Calculated properties

At the PBEsol+DMFT at 600 K with no U on the anions, paramagnetic, at long wavelengths level, PdMn$_{2}$O$_{6}$ [Pnma, orthorhombic] shows a zero-frequency electronic refractive index n(0) within DMFT of 3.23.
At the r²SCAN+DMFT at 600 K with no U on the anions, paramagnetic, at long wavelengths level, MnNiBiTlO$_{6}$ [Pc, monoclinic] (double counting: following, bands: r2scan, kelvin: 600, wavelength: 633) shows a zero-frequency electronic refractive index n(0) within DMFT of 2.95.
According to r²SCAN+DMFT at 600 K with no U on the anions, paramagnetic, at long wavelengths, V$_{2}$CrO$_{4}$ [Imma, orthorhombic] (double counting: following, bands: r2scan, kelvin: 600, wavelength: 633) has a zero-frequency electronic refractive index n(0) within DMFT of 2.36.
At the PBEsol+DMFT at 600 K with no U on the anions, paramagnetic, at long wavelengths level, WFe$_{3}$O$_{6}$ [P1, triclinic] (double counting: following, bands: pbesol, kelvin: 600, wavelength: 633) shows a zero-frequency electronic refractive index n(0) within DMFT of 2.42.
At the PBEsol+DMFT at 600 K with U = 9 eV and no U on the anions, paramagnetic, at long wavelengths level, FeO [I-4m2, tetragonal] (u: 9.0, double counting: following, bands: pbesol, kelvin: 600, wavelength: 633) shows a zero-frequency electronic refractive index n(0) within DMFT of 1.99. Experiment gives FeO (cubic, Fm-3m) a refractive index of 2.32 (at 589 nm, 298 K).
According to PBEsol+DMFT at 600 K with U = 7 eV and no U on the anions, paramagnetic, at long wavelengths, double perovskite MnNiBi$_{2}$O$_{6}$ [P2$_{1}$/c, monoclinic] (u: 7.0, double counting: following, bands: pbesol, kelvin: 600, wavelength: 633) has a zero-frequency electronic refractive index n(0) within DMFT of 2.92.
According to r²SCAN+DMFT at 600 K with no U on the anions, paramagnetic, at long wavelengths, MgV3O7 [Pmmn] (double counting: following, bands: r2scan, kelvin: 600, wavelength: 633) has a zero-frequency electronic refractive index n(0) within DMFT of 2.14.
At the PBEsol+DMFT at 600 K with no U on the anions, paramagnetic, at long wavelengths level, Mg$_{3}$Mn$_{5}$O$_{16}$B$_{4}$ [P1, triclinic] shows a zero-frequency electronic refractive index n(0) within DMFT of 1.96.